{"formula": "monoclinic Sn₂InCu₆Rh₃", "sg": "C2/m", "case": "+4.5% shear strain between [010] and [100]", "xc": "r2SCAN", "D(E) averaged from about 0.4 eV below to about 0.4 eV above E_F [states/eV per atom]": 0.360, "energy relative to the unstrained structure [meV atom⁻¹]": 6.137, "shear stress [GPa]": 3.095}
{"formula": "Ba2Au4ZnGaIn2", "sg": "C222", "xc": "r2SCAN", "D(E) averaged from about 0.4 eV below to about 0.4 eV above E_F [states/eV per atom]": 0.521, "highest phonon frequency at q = 0 for the cell used in the calculation [cm⁻¹]": 152.1, "formation energy referenced to the I4̄m2 phases of BaAu₂ZnIn and BaAu₂GaIn [meV atom⁻¹]": 2.037}
{"formula": "triclinic NiRuMoW", "sg": "P1̄", "xc": "HSE06", "D(E) averaged from about 0.4 eV below to about 0.4 eV above E_F [states/eV per atom]": 0.442}
{"formula": "Pt3In", "sg": "R-3m", "xc": "LDA", "D(E) averaged from about 0.4 eV below to about 0.4 eV above E_F [states/eV per atom]": 0.663}
{"formula": "tetragonal NbTaTi₂Ge₄As₄", "sg": "I4mm", "xc": "r2SCAN", "D(E) averaged from about 0.4 eV below to about 0.4 eV above E_F [states/eV per atom]": 0.278, "highest phonon frequency at q = 0 for the cell used in the calculation [cm⁻¹]": 302.0, "formation energy referenced to the P4mm phases of TiNbGe₂As₂ and TiTaGe₂As₂ [meV atom⁻¹]": -0.300}
{"formula": "monoclinic Zn₄Au₄Y₂CaSr", "sg": "C2/m", "xc": "HSEsol", "D(E) averaged from about 0.4 eV below to about 0.4 eV above E_F [states/eV per atom]": 0.516, "formation energy referenced to the P3̄m1 phases of SrYAu₂Zn₂ and CaYAu₂Zn₂ [meV atom⁻¹]": 3.857}
{"formula": "W2RuPt3Ni2", "sg": "Fmmm", "xc": "PBEsol", "D(E) averaged from about 0.4 eV below to about 0.4 eV above E_F [states/eV per atom]": 1.059, "G_H [GPa]": 116.4, "VRH Young's modulus [GPa]": 309.4, "highest phonon frequency at q = 0 for the cell used in the calculation [cm⁻¹]": 218.1, "Poisson's ratio from the Hill-averaged bulk and shear moduli": 0.329, "polycrystalline longitudinal sound velocity [km s⁻¹]": 5.086}
{"formula": "monoclinic AuPd₂Lu", "sg": "C2/m", "xc": "HSE06", "D(E) averaged from about 0.4 eV below to about 0.4 eV above E_F [states/eV per atom]": 0.175}
{"formula": "monoclinic TiZrSn₂S₄Se₄", "sg": "C2/m", "xc": "r2SCAN+D3(BJ)", "D(E) averaged from about 0.4 eV below to about 0.4 eV above E_F [states/eV per atom]": 0.185}
{"formula": "orthorhombic AlAuHf", "sg": "Amm2", "xc": "PBEsol", "remark": "doubtful: it relaxed to a cell whose proportions differ from the given one's by over 8%", "D(E) averaged from about 0.4 eV below to about 0.4 eV above E_F [states/eV per atom]": 0.533, "highest phonon frequency at q = 0 for the cell used in the calculation [cm⁻¹]": 346.7}
{"formula": "trigonal MoSi₅C₆", "sg": "P3m1", "xc": "AM05", "D(E) averaged from about 0.4 eV below to about 0.4 eV above E_F [states/eV per atom]": 0.182}
{"formula": "orthorhombic CuTi", "sg": "Cmmm", "xc": "TPSS", "D(E) averaged from about 0.4 eV below to about 0.4 eV above E_F [states/eV per atom]": 1.073}